DFT results

| compound | symmetry | method | remark | electron band mass [m_e] |
|---|---|---|---|---|
| ordered Cs0.5K0.5PO2 | #5 | r²SCAN | doubtful | 1.12 |
| GaAlS3 | Cc | EV93 | - | 0.49 |
| ZnGa2Se2Te2 | P1 | r²SCAN | - | 0.16 |
| SrZrP2O8 | #12 | HSE | doubtful | 1.81 |
| ZrP2O6F2 | #164 | rVV10 | doubtful | 1.08 |
| Ca2MgS3 | #164 | HLE17 | - | 0.58 |
| LiIrO2 | #164 | r2SCAN+D3(BJ)-ATM | - | 0.77 |
| CaZnSiTe4 | #82 | r²SCAN | - | 1.81 |
| Cs2HfF6 | #225 | GGA-PBEsol | - | 0.49 |
| Zn3Al2Se6 | #146 | r²SCAN | - | 0.17 |
| Mg2PI | R3m | r²SCAN | - | 0.47 |
| ordered AgZnAl0.5Ga0.5Te3 | #1 | mBJ | - | 0.18 |